First-principles data

| Compound | Symmetry | Theory | Remark | ΔH_mix relative to Ti₂ZrCo₃ (P4/mmm) and Ti₂ZrRh₃ (P4/mmm) [meV/atom] |
|---|---|---|---|---|
| Ti₄Zr₂Co₅Rh intermetallic | I4/mmm | HSE06 | doubtful: it includes the strain energy of another functional's geometry | 13.49 |